CdHgSTe (Pm); HSE06; computed width of the largest electronic gap close to EF 0.473 eV; computed E_LUMO − E_HOMO 0.473 eV